Computed values

Within DFT (LDA), a sheet of SnO (space group Pmn21) (1 layer) (remark: doubtful: it relaxed to a cell whose proportions differ from the given one's by over 8%) is found to have an electron affinity (EA) of 3.3 eV. In experiments on SnO (P4/nmm), the electron affinity is 3.8 eV (printed film about 4 nm thick, UPS).
Within DFT (PBE), a slab cut parallel to the (001) plane of germanium dioxide (GeO2) (roughly 7 angstroms thick) is found to have an electron affinity (EA) of 6.5 eV.